Computed values

formula	system	method	remark	result
water-induced Si–Si bond scission in the Si(OH)3-SiH3 cluster model of silicon in aqueous solution	+6 explicit H2O, pure H2O, associative	LC-ωPBE-D3(BJ)/SMD//B3LYP-D4	this method missed its lab check	Gibbs free energy barrier at 25 °C (largest rise from the reactants or any preceding minimum) 100.8 kJ mol⁻¹; log10(k_Eyring/s⁻¹) per bond at 25 °C in pure water -4.9
the gas-phase reaction Si(NMe2)3(NEt2) → Si(NHEt)(NMe2)3 + C2H4	-	r²SCAN-D4//PBE0-D3(BJ)	not checked against measurements	ΔrH(298 K) 77.5 kJ mol⁻¹
aqueous reaction of H3PO4 with Si(OH)3–NHSi(OH)3 (a molecular model of silicon nitride) to cleave the Si–N linkage	associative attack at 1 molar etchant, with 3 more water molecules included explicitly	PBE0-D3(BJ)/SMD//B3LYP-D4	this method missed its lab check; ωB97M-V's Si-N barriers are far below those from measured etch rates	Gibbs free energy barrier at 25 °C (largest rise from the reactants or any preceding minimum) 34.1 kJ mol⁻¹; log10 of the pseudo-first-order Eyring rate constant per bond in s⁻¹ at 25 °C and 1 mol/L etchant 6.8
gas-phase dissociation c-C5H10⁺ → C5H9 (SMILES [CH]1CCCC1) + H⁺	parent molecule: cyclopentane	ωB97M-V//ωB97X-D3(BJ)	not checked against measurements	E_diss at 0 K 7.40 eV